Compound & System & Theory & Remark & Result \\
\hline
amorphous WO3 with 4.1 OH per nm² (a model of tungsten's native oxide) & reaction [C4H9O3P]H* + Ru(EtCp)2 → [C4H9O3P]Ru(EtCp)* + EtCpH (Ru(EtCp)2 = bis(ethylcyclopentadienyl)ruthenium) at a full inhibitor layer of butylphosphonic acid (bound by BuPO3H2 + OH* → PC4H10O3* + H2O; 1.4 per nm²), 1.46 nm² cell, gas at 10 Pa & transition-state theory on optB88-vdW//r2SCAN+rVV10 & not checked against measurements; an electron may have moved between the precursor and the surface; its electronic state is in doubt; may be too low, as electrons probably enter the slab's coarsely sampled conduction band; one patch of a glass that a learned potential made; with estimated vibrations & log10 of the net turnover frequency in s⁻¹ at 150 °C, neglecting competing reactions -15.0 \\
clean Ru(0001) surface & reaction [C4H9S]* + SiH2(NEt2)2 → NEt2* + [C4H9S]SiH2(NEt2) (SiH2(NEt2)2 = bis(diethylamino)silane) at a full inhibitor layer of butanethiol (bound by BuSH → C4H9S* + ½ H2; 5.7 per nm²), less one molecule per cell,, cell footprint 1.57 nm², gas pressure set to 10 Pa & transition-state theory on rev-vdW-DF2//r2SCAN+rVV10 & not checked against measurements; from a constrained structure, not a true saddle; the final products' energy is unknown; with estimated vibrations & log10 of the net turnover frequency in s⁻¹ at 150 °C, neglecting competing reactions -39.1; log10 of the net turnover frequency in s⁻¹ at 250 °C, neglecting competing reactions -32.3; log10 of the net turnover frequency in s⁻¹ at 350 °C, neglecting competing reactions -27.7 \\
a-MoO$_3$ surface (4.1 OH nm⁻²) representing the native oxide of molybdenum & reaction Ru(PhEt)(Et-chd) → Ru(PhEt)* + Et-chd (Ru(PhEt)(Et-chd) = (1-ethyl-1,4-cyclohexadiene)(ethylbenzene)ruthenium), cell footprint 1.46 nm², gas pressure set to 10 Pa & transition-state theory on HSE06-D3(BJ)//r2SCAN+rVV10 & r2SCAN+rVV10 missed its lab check on sticking probabilities; a lower path may exist; an upper limit; from a constrained structure, not a true saddle; its electronic state is in doubt; one patch of a glass that a learned potential made; with estimated vibrations & log10 of the net turnover frequency in s⁻¹ at 150 °C, neglecting competing reactions 0.9; log10 of the net turnover frequency in s⁻¹ at 250 °C, neglecting competing reactions 3.2; log10 of the net turnover frequency in s⁻¹ at 350 °C, neglecting competing reactions 4.0; log10 of the net turnover frequency in s⁻¹ at 450 °C, neglecting competing reactions 4.0 \\
hydroxylated (0001) surface of wurtzite ZnO with 5.6 bridging OH groups per nm² & reaction MoCl5 → MoCl4* + Cl* at a full inhibitor layer of aniline (bound by aniline + OH* → C6H6N* + H2O; 4.9 per nm²), cell footprint 1.44 nm², gas pressure set to 10 Pa & transition-state theory on rev-vdW-DF2//r2SCAN+rVV10 & not checked against measurements; a structure isn't fully relaxed; from a constrained structure, not a true saddle; the adsorbed precursor is ionized, so this holds only at about one per cell; the final products' energy is unknown; the polar slab has an unscreened field; with estimated vibrations & log10 of the net turnover frequency in s⁻¹ at 250 °C, neglecting competing reactions -62.5; log10 of the net turnover frequency in s⁻¹ at 400 °C, neglecting competing reactions -48.7; log10 of the net turnover frequency in s⁻¹ at 550 °C, neglecting competing reactions -39.9 \\
bare TiN(100) slab & reaction RuO4 → RuO3* + O* at a full inhibitor layer of 2,2,6,6-tetramethyl-3,5-heptanedione (enol) (bound by Hthd → C11H19O2* + ½ H2; 1.7 per nm²), cell footprint 1.78 nm², gas pressure set to 10 Pa & transition-state theory on rev-vdW-DF2//r2SCAN+rVV10 & not checked against measurements; from a constrained structure, not a true saddle; its electronic state is in doubt; no saddle was found; other bonds change too; with estimated vibrations & log10 of the net turnover frequency in s⁻¹ at 150 °C, neglecting competing reactions 4.3; log10 of the net turnover frequency in s⁻¹ at 250 °C, neglecting competing reactions 4.3; log10 of the net turnover frequency in s⁻¹ at 350 °C, neglecting competing reactions 4.2 \\
clean Cu(111) surface & reaction Hf(OiPr)4 → C12H27HfO4* + H* (by C-H scission; Hf(OiPr)4 = tetraisopropoxohafnium) at a full inhibitor layer of aniline (bound by aniline → C6H6N* + ½ H2; 5.4 per nm²), less one molecule per cell,, cell footprint 1.48 nm², gas pressure set to 10 Pa & transition-state theory on r2SCAN+rVV10 & not checked against measurements; assumes that the H is carried off; with estimated vibrations & log10 of the net turnover frequency in s⁻¹ at 150 °C, neglecting competing reactions -10.8; log10 of the net turnover frequency in s⁻¹ at 250 °C, neglecting competing reactions -9.5; log10 of the net turnover frequency in s⁻¹ at 350 °C, neglecting competing reactions -8.5 \\
Si$_{0.5}$Ge$_{0.5}$(100) whose mixed Si-Ge dimers bear OH on Si and H on Ge, on alternating sides of the row & reaction O-H* + Hf(NMe2)4 → O-Hf(NMe2)3* + HNMe2 (Hf(NMe2)4 = tetrakis(dimethylamido)hafnium), cell footprint 1.22 nm², gas pressure set to 10 Pa & transition-state theory on HSE06-D3(BJ)//r2SCAN+rVV10 & r2SCAN+rVV10 missed its lab check on sticking probabilities; an upper limit; no saddle was found; one random arrangement of the alloy & log10 of the net turnover frequency in s⁻¹ at 150 °C, neglecting competing reactions 4.1; log10 of the net turnover frequency in s⁻¹ at 250 °C, neglecting competing reactions 4.1; log10 of the net turnover frequency in s⁻¹ at 350 °C, neglecting competing reactions 4.0; log10 of the net turnover frequency in s⁻¹ at 450 °C, neglecting competing reactions 4.0 \\
hydroxylated hexagonal La$_2$O$_3$(0001) (10.0 OH/nm²) & reaction O-H* + Ru(dmbd)(CO)3 → O-Ru(CO)3(dmbd·H)* (Ru(dmbd)(CO)3 = tricarbonyl(2,3-dimethylbutadiene)ruthenium), cell footprint 1.20 nm², gas pressure set to 10 Pa & transition-state theory on optB88-vdW//r2SCAN+rVV10 & r2SCAN+rVV10 missed its lab check on sticking probabilities; a lower path may exist; other bonds change too; the product can fall back, so it assumes a further step that takes 1 s; the slab has a lower form; the surface has many forms, and lower ones may exist; with estimated vibrations & log10 of the net turnover frequency in s⁻¹ at 150 °C, neglecting competing reactions -19.9; log10 of the net turnover frequency in s⁻¹ at 250 °C, neglecting competing reactions -19.3; log10 of the net turnover frequency in s⁻¹ at 350 °C, neglecting competing reactions -18.9; log10 of the net turnover frequency in s⁻¹ at 450 °C, neglecting competing reactions -18.5 \\
OH-terminated monoclinic HfO$_2$($\bar{1}$11) (2.3 terminal and 2.3 bridging OH nm⁻²) & reaction O-[C3H9Si]* + MoO2Cl2 → O-MoO2Cl* + [C3H9Si]Cl at a full inhibitor layer of (dimethylamino)trimethylsilane (bound by SiMe3(NMe2) + H* → SiC3H9* + C2H7N; 3.1 per nm²), cell footprint 1.31 nm², gas pressure set to 10 Pa & transition-state theory on HSE06-D3(BJ)//r2SCAN+rVV10 & not checked against measurements; an unconfirmed saddle; with estimated vibrations & log10 of the net turnover frequency in s⁻¹ at 250 °C, neglecting competing reactions -5.9; log10 of the net turnover frequency in s⁻¹ at 400 °C, neglecting competing reactions -5.0; log10 of the net turnover frequency in s⁻¹ at 550 °C, neglecting competing reactions -4.3 \\
amorphous SiO$_2$ with 4.1 OH/nm² & reaction O-[C3H9Si]* + TiBr4 → O-TiBr3* + [C3H9Si]Br at a full inhibitor layer of (dimethylamino)trimethylsilane (bound by SiMe3(NMe2) + H* → SiC3H9* + C2H7N; 2.8 per nm²), less one molecule per cell,, cell footprint 1.45 nm², gas pressure set to 10 Pa & transition-state theory on optB88-vdW//r2SCAN+rVV10 & not checked against measurements; one patch of a glass that a learned potential made; the slab has a lower form; with estimated vibrations & log10 of the net turnover frequency in s⁻¹ at 250 °C, neglecting competing reactions -14.0; log10 of the net turnover frequency in s⁻¹ at 400 °C, neglecting competing reactions -11.0; log10 of the net turnover frequency in s⁻¹ at 550 °C, neglecting competing reactions -9.0 \\
bare Rh(111) & reaction HfCl4 → HfCl3* + Cl* at a full inhibitor layer of (dimethylamino)trimethylsilane (bound by SiMe3(NMe2) → SiC5H14N* + ½ H2; 2.0 per nm²), less one molecule per cell,, 0.99 nm² cell, gas at 10 Pa & transition-state theory on optB88-vdW//r2SCAN+rVV10 & not checked against measurements; its electronic state is in doubt; r2SCAN+rVV10's magnetism here may be an artefact; the product can fall back, so it assumes a further step that takes 1 s; with estimated vibrations & log10 of the net turnover frequency in s⁻¹ at 150 °C, neglecting competing reactions 4.1; log10 of the net turnover frequency in s⁻¹ at 250 °C, neglecting competing reactions 3.8; log10 of the net turnover frequency in s⁻¹ at 350 °C, neglecting competing reactions 3.5 \\
native cobalt oxide, modelled as wurtzite CoO(0001) with 5.7 bridging OH/nm² & reaction Ru(acac)2(CO)2 → RuC12H14O6* (in which the surface's O-H bond parts; Ru(acac)2(CO)2 = bis(acetylacetonato)dicarbonylruthenium), cell footprint 1.40 nm², gas pressure set to 10 Pa & transition-state theory on HSE06-D3(BJ)//r2SCAN+rVV10 & r2SCAN+rVV10 missed its lab check on sticking probabilities; a lower, reacted state exists; the product can fall back, so it assumes a further step that takes 1 s & log10 of the net turnover frequency in s⁻¹ at 150 °C, neglecting competing reactions -3.7; log10 of the net turnover frequency in s⁻¹ at 250 °C, neglecting competing reactions -3.6; log10 of the net turnover frequency in s⁻¹ at 350 °C, neglecting competing reactions -4.2; log10 of the net turnover frequency in s⁻¹ at 450 °C, neglecting competing reactions -5.8 \\
clean W(110) surface & reaction CH3S* + H2 → MeSH + H* at a full inhibitor layer of methanethiol (bound by MeSH → CH3S* + ½ H2; 8.1 per nm²), cell footprint 1.48 nm², gas pressure set to 10 Pa & transition-state theory on r2SCAN+rVV10 & this method missed its lab check on layers' densities and losses; a higher saddle may lie on the way; the loss may only thin the layer & log10 of the net turnover frequency in s⁻¹ at 150 °C, neglecting competing reactions -12.7; log10 of the net turnover frequency in s⁻¹ at 250 °C, neglecting competing reactions -9.7; log10 of the net turnover frequency in s⁻¹ at 350 °C, neglecting competing reactions -7.6; log10 of the net turnover frequency in s⁻¹ at 450 °C, neglecting competing reactions -6.1 \\
amorphous Si$_3$N$_4$ with 4.3 NH$_2$ and 4.3 NH per 100 Å² of surface & reaction N-H* + Ir(MeCp)(chd) → N-Ir(chd)* + MeCpH (Ir(MeCp)(chd) = (1,3-cyclohexadiene)(methylcyclopentadienyl)iridium), cell footprint 1.16 nm², gas pressure set to 10 Pa & transition-state theory on HSE06-D3(BJ)//r2SCAN+rVV10 & r2SCAN+rVV10 missed its lab check on sticking probabilities; a higher saddle may lie on the way; includes a surface proton's move; its edge-sharing tetrahedra may be unusually reactive; one patch of a glass that a learned potential made; the slab has a lower form & log10 of the net turnover frequency in s⁻¹ at 150 °C, neglecting competing reactions -12.8; log10 of the net turnover frequency in s⁻¹ at 250 °C, neglecting competing reactions -10.8; log10 of the net turnover frequency in s⁻¹ at 350 °C, neglecting competing reactions -9.4; log10 of the net turnover frequency in s⁻¹ at 450 °C, neglecting competing reactions -8.4 \\
amorphous Si2N2O with 1.7 NH2, 3.4 OH and 3.4 NH per nm² & reaction N-H* + Ru(PhEt)(Et-chd) → N-Ru(Et-chd)(PhEt·H)* (Ru(PhEt)(Et-chd) = (1-ethyl-1,4-cyclohexadiene)(ethylbenzene)ruthenium), 1.18 nm² cell, gas at 10 Pa & transition-state theory on r2SCAN+rVV10 & this method missed its lab check on sticking probabilities; a lower path may exist; crowded by its periodic images; its edge-sharing tetrahedra may be unusually reactive; one patch of a glass that a learned potential made; the product can fall back, so it assumes a further step that takes 1 s; the slab has a lower form; with estimated vibrations & log10 of the net turnover frequency in s⁻¹ at 150 °C, neglecting competing reactions -21.0; log10 of the net turnover frequency in s⁻¹ at 250 °C, neglecting competing reactions -20.1; log10 of the net turnover frequency in s⁻¹ at 350 °C, neglecting competing reactions -19.5; log10 of the net turnover frequency in s⁻¹ at 450 °C, neglecting competing reactions -19.0 \\
hydroxylated monoclinic ZrO2(-111), with 4.5 bridging OH per nm² & reaction O-[C3H9Si]* + HfCl4 → O-HfCl3* + [C3H9Si]Cl at a full inhibitor layer of (dimethylamino)trimethylsilane (bound by SiMe3(NMe2) + H* → SiC3H9* + C2H7N; 3.0 per nm²), 1.33 nm² cell, gas at 10 Pa & transition-state theory on r2SCAN+rVV10 & not checked against measurements; from a constrained structure, not a true saddle; the top may be a constrained point on the way into the layer; with estimated vibrations & log10 of the net turnover frequency in s⁻¹ at 150 °C, neglecting competing reactions -8.6; log10 of the net turnover frequency in s⁻¹ at 250 °C, neglecting competing reactions -7.4; log10 of the net turnover frequency in s⁻¹ at 350 °C, neglecting competing reactions -6.5 \\